First-principles data

- (11-21) ThRhSn surface in P-62m: PET-MAD, on structures that it relaxed and DFT didn't (remark: on the RhSn side of (11−21), nearest to Rh and Th) MLIP activation barrier Ea for dissociation of adsorbed N2 at MLIP-optimized geometries 0.74 eV, MLIP transition-state energy for N2 dissociation on MLIP-relaxed structures 0.00 eV
- (011) LiTi2Os3Si3 surface in Amm2: PET-MAD, on structures that it relaxed and DFT didn't (remark: on the Ti side of (011), nearest to Si and Ti) MLIP activation barrier Ea for dissociation of adsorbed N2 at MLIP-optimized geometries 0.56 eV, MLIP transition-state energy for N2 dissociation on MLIP-relaxed structures -0.83 eV, dissociative adsorption energy of N2 with fragments on neighboring sites, relaxed and evaluated with a machine-learned potential -2.54 eV
- (110) B2 TiOs surface in Pm-3m: PET-MAD, on structures that it relaxed and DFT didn't (remark: on (110), nearest to Os) MLIP activation barrier Ea for dissociation of adsorbed N2 at MLIP-optimized geometries 0.93 eV, MLIP transition-state energy for N2 dissociation on MLIP-relaxed structures -0.59 eV
- (11-21) YCuIn surface in P-62m: PET-MAD, on structures that it relaxed and DFT didn't (remark: on the YCu side of (11−21), nearest to Cu and Y) MLIP activation barrier Ea for dissociation of adsorbed N2 at MLIP-optimized geometries 0.91 eV, dissociative adsorption energy of N2 with fragments on neighboring sites, relaxed and evaluated with a machine-learned potential -1.93 eV